Computed values

tin at the Σ3 (111) coherent twin boundary with a [1-10] tilt axis in fcc iridium (solute in place of Ir, solute density per area 1.3 nm⁻²) was studied in PBEsol + Landauer transport (remark: the same calculation in r2SCAN missed its lab check on pure metals' clean boundaries; may not be converged), where its solute contribution to the specific grain boundary resistance equals 0.0993 fΩ m², its resistance–area product (RA) equals 0.196 fΩ m², its 1 − T̄ (T̄ = mean electron transmission probability) equals 27.3 % and its area-normalised Landauer conductance, G/A equals 1.393 ×10¹⁵ S/m².